Computed values

trigonal CoCuNiSn2 [No. 156] by HSE06 (remark: without LO-TO splitting) → highest phonon wavenumber at q = 0 (without LO–TO splitting) 265 cm⁻¹